First-principles data

rhombohedral GeSiCSn [R3m], Sb substitutional on Sn ($\mathrm{Sb_{Sn}}$), 1 in 7 / PBEsol / lattice constant a 3.746 Å / lattice constant c 18.29 Å / mean distance from the doped site to its 3 nearest neighbours 2.279 Å / change in volume per atom 0.732 %
rhombohedral NaBiSSe [R3m] / PBE / lattice constant a 4.147 Å / lattice constant c 20.93 Å / density 5.481 g/cm³ / mean distance to the nearest neighbour 2.912 Å / shortest distance between two atoms 2.877 Å
orthorhombic ZrTiNbN$_3$ [Imm2] / PBE / lattice constant a 3.121 Å / lattice constant b 4.432 Å / lattice constant c 9.435 Å / density 6.973 g/cm³ / mean distance to the nearest neighbour 2.178 Å / shortest distance between two atoms 2.126 Å
hexagonal YH$_3$O$_3$ [P6$_3$], La substitutional on Y ($\mathrm{La_{Y}}$), 1 in 4 / PBEsol / lattice constant a 6.252 Å / lattice constant c 3.578 Å / mean distance from the doped site to its 12 nearest neighbours 2.568 Å / change in volume per atom 4.184 %
SnSeS [Imma] / r²SCAN / lattice constant a 7.472 Å / lattice constant b 7.691 Å / lattice constant c 10.62 Å
orthorhombic In$_4$P$_2$NSb [Pmm2] / PBE / lattice constant a 4.091 Å / lattice constant b 4.198 Å / lattice constant c 11.94 Å
delta′-NbN, P substitutional on N ($\mathrm{P_{N}}$), 25% P / PBE / lattice constant a 3.051 Å / lattice constant c 5.932 Å / mean distance from the doped site to its 6 nearest neighbours 2.534 Å / change in volume per atom 11.61 %
orthorhombic ordered Hf$_{0.5}$Ti$_{0.5}$Si$_2$ [F222], W substitutional on Hf ($\mathrm{W_{Hf}}$), 1 in 6 / PBE / lattice constant a 4.911 Å / lattice constant b 8.433 Å / lattice constant c 8.728 Å / mean distance from the doped site to its 10 nearest neighbours 2.700 Å / change in volume per atom -1.730 %
monoclinic LuInTa$_2$O$_8$ [P2] / r²SCAN / lattice constant a 4.930 Å / lattice constant b 5.765 Å / lattice constant c 5.186 Å
trigonal In$_2$AlSb$_3$ [P3m1], Cd substitutional on Al ($\mathrm{Cd_{Al}}$), 1 in 4 / PBE / lattice constant a 4.599 Å / lattice constant c 11.34 Å / mean distance from the doped site to its 4 nearest neighbours 2.837 Å / change in volume per atom 0.674 %
monoclinic ordered Ta$_{0.5}$Nb$_{0.5}$Mo$_2$P$_3$ [Cm], Sb substitutional on P ($\mathrm{Sb_{P}}$) (site 2 of 3), 1 in 12 / r²SCAN / lattice constant a 11.43 Å / lattice constant b 6.509 Å / lattice constant c 5.715 Å / mean distance from the doped site to its 6 nearest neighbours 2.656 Å / change in volume per atom 2.958 %
MgZnO2 [R-3m], Cl substituting for O, 1 in 14 / PBE / lattice constant a 3.115 Å / lattice constant c 15.18 Å / mean distance from the doped site to its 6 nearest neighbours 2.454 Å / change in volume per atom 7.454 %
monoclinic ordered In$_{0.5}$Al$_{0.5}$N [Cm], Si substitutional on N ($\mathrm{Si_{N}}$) (site 2 of 6), 1 in 18 / PBE / lattice constant a 11.30 Å / lattice constant b 3.384 Å / lattice constant c 9.556 Å / mean distance from the doped site to its 4 nearest neighbours 2.363 Å / change in volume per atom 4.679 %
GaAlSb2 [R3m], Ti substituting for Al, 1 in 7 / PBEsol / lattice constant a 4.346 Å / lattice constant c 21.30 Å / mean distance from the doped site to its 4 nearest neighbours 2.687 Å / change in volume per atom 0.598 %
FeGe2 [I4/mcm] / PBEsol (remark: not the ground state) / lattice constant a 5.808 Å / lattice constant c 4.881 Å / density 8.114 g/cm³ / mean distance to the nearest neighbour 2.486 Å / shortest distance between two atoms 2.440 Å; vs experimental value: a = 5.911, c = 5.001 Å (C16 type), density 7.7 g/cm³ (tetragonal)
InSn [P4/mmm] / PBE / lattice constant a 3.195 Å / lattice constant c 5.476 Å / density 6.938 g/cm³ / mean distance to the nearest neighbour 3.195 Å / shortest distance between two atoms 3.195 Å